Computed values

- Si₂₈B₆P₄O₇₅ model of BPSG with three B and two P for every 14 Si, reaction Si-O + H2S → Si-SH + H-O of one molecule with one Si-O bond, reacted configuration for one typical 1.61 Å bond, starting first shell of attacked Si: 4 O, of departing O: 2 Si, starting angle at O 150°: r²SCAN+rVV10 (remark: the glass is a bond-switching model) distance of the departing oxygen atom from the attacked silicon atom 3.38 angstrom, Si–S_mol distance at the attacked Si 2.10 angstrom, S(molecule)–H(transferred) distance 2.60 angstrom, internuclear distance r from the migrating H to the leaving-group O 0.97 angstrom
- non-crystalline ZrSiO₄, reaction Si-O + NH3 → Si-NH2 + H-O of one molecule with one Si-O bond, at one 1.68 Å bond picked for a low product, with the attacked Si bonded to 4 O, and the leaving O to 1 Si and 2 Zr at angles of 101° and 129° to the bond, in the product: r²SCAN+rVV10 (remark: a learned potential made the glass; other bonds change too) distance of the departing oxygen atom from the attacked silicon atom 3.07 angstrom, Si–N_mol distance at the attacked Si 1.75 angstrom, N(molecule)–H(transferred) distance 5.39 angstrom, internuclear distance r from the migrating H to the leaving-group O 0.99 angstrom